Simulation summary

Crystal  Symmetry  Case  Theory  Result
LaY5As6  C2/m  neutral He interstitial, 36-atom cell  N12  density of states within about 0.4 eV of the Fermi energy 0.128 states/eV per atom
orthorhombic Mg₂Y₃Au₃Zn(010) slab  Amm2  6.5 Å film  optB88-vdW  work function 2.9 eV